Calculated properties

Within rev-vdW-DF2, NH on Si-terminated tetragonal MoSi2(112) with 16.9 preadsorbed Si atoms/nm² (supercell area of 1.24 nm²) (remark: this method missed its lab check on clean surfaces; the surface itself rearranges; the layer rearranges into a lower form than its reference) is found to have a formation energy referenced to gas-phase NH3 and H2 of -1.13 eV and a change in adsorbate binding energy from the clean surface (positive = weakened, negative = strengthened) of -0.53 eV.